Computed values

We ran DFT-r2SCAN on rhombohedral KScO2 [R3m, No. 160] and found that its calculated smallest direct gap is 5.015 eV.

When monoclinic Al2In2PAsSb2 [Cm, No. 8] (ε = -1.5% along [100], all other strain components zero) is calculated with HISS, the calculated smallest direct gap is 0.862 eV, the energy relative to the unstrained cell is 2.509 meV/atom and the uniaxial stress, positive in tension is -1.964 GPa.

We ran DFT-HSE06 on tetragonal Hf3ZrO8 [P-4m2, No. 115] and found that its calculated smallest direct gap is 6.062 eV.

We ran r²SCAN+D4 on NaCl-type SrO (-0.8% uniaxial strain parallel to [111]) and found that its calculated smallest direct gap is 3.859 eV. As measured, unstrained SrO (NaCl structure, Fm-3m) has a smallest direct gap of 5.79 eV (2 K, at X).

We ran DFT-PBEsol on Ga5SbAs4 [I-4m2] (remark: doubtful: the gap is so narrow that the bands may be crossed or inverted) and found that its calculated smallest direct gap is 0.109 eV.

We ran WC on ferroelectric orthorhombic HfO2 (+0.5% uniaxial strain parallel to [100]) and found that its calculated smallest direct gap is 4.443 eV. In experiments on unstrained HfO2 (phase not stated), the smallest direct gap is 5.9 eV.

We ran DFT-r2SCAN on monoclinic AgTlSe2O8 [C2/m, No. 12] and found that its calculated smallest direct gap is 0.685 eV.

When R-Nb2O5 [C2/m, No. 12] (-2% uniaxial strain parallel to [010]) is calculated with DFT (LDA), the calculated smallest direct gap is 2.573 eV. In experiments on unstrained Nb2O5 (orthorhombic, Pbam), the band gap is 3.5 eV.